Crystal & Method & Shortest Ni–Al bond length between adsorbate and surface [angstrom] & Shortest Cl–Al bond length between adsorbate and surface [angstrom] & Internal Ni-Cl bond length of the adsorbate [angstrom] \\
\hline
NiCl adsorbed on Al-terminated Ni2Al3(10-11) & rev-vdW-DF2 & 2.35 & 2.34 & 2.27 \\